Calculated properties

ScV2MoC3H [C2/m], (0 1 0) surface by r²SCAN => surface energy 1.8 J/m²
WMn2 [P63/mmc] by r²SCAN => mean absorption of a small sphere in water from 400 to 700 nm 9.0 μm² per μm³
In2Te3Se2 [Cm] by G0W0 with spin-orbit coupling => calculated band gap 1.9 eV
ScNb3O6 [P-62m], temperature: 300 by Boltzmann equation in r2SCAN => mean lattice thermal conductivity at 300 K by the Boltzmann equation in r2SCAN 32.03 W/(m K), lattice thermal conductivity in its worst direction at 300 K by the Boltzmann equation in r2SCAN 16.12 W/(m K), ratio of the best direction's lattice thermal conductivity to the worst's at 300 K by the Boltzmann equation in r2SCAN 2.48, mean width of the phonons, as a share of their frequency, at 300 K by the Boltzmann equation in r2SCAN 0.58 %, share of the lattice thermal conductivity that is tunnelling between modes at 300 K by the Boltzmann equation in r2SCAN 0.62 %